Mg3Be2Se5 (No. 160) / DFT-PBEsol / harmonic average of the effective mass of holes over crystal directions: 0.554 mₑ / G_VRH: 19.20 GPa / Young's modulus (Voigt–Reuss–Hill average): 51.67 GPa / single-crystal elastic constant C11: 84.81 GPa / single-crystal elastic constant C12: 37.33 GPa
NbTaAu3Ag3S8 (No. 21) / DFT-r2SCAN / harmonic average of the effective mass of holes over crystal directions: 0.617 mₑ / highest Γ-point phonon frequency of the simulation cell: 389.6 cm⁻¹ / mixing enthalpy with respect to P-4m2 Ag6TaNbS8 and P-4m2 Au6TaNbS8: 1.977 meV per atom